DFT results

tetragonal radium zirconium oxide (Ra2ZrO4) (space group I4/mmm, No. 139), (100) surface plane, 10.5 Å film by PBEsol → surface energy per unit area 0.91 J m-2
MgPd2As (space group Pnma), (001) surface, 11.2 Å film by PBEsol → work function Φ 4.45 eV
CoC4N2H4Cl2 (space group Cmmm), sheet, 1 layer by PBEsol+DMFT → largest persistent d-electron local moment in the paramagnet 2.844 Bohr magnetons, maximum short-time (τ = 0) d-shell moment 2.879 Bohr magnetons
monoclinic As2Mo3P6W (space group Cm, No. 8), Te atom occupying a P lattice site (site 2 of 6), 1 in 18 by r2SCAN → DOS within ~0.4 eV of EF 0.175 states/eV per atom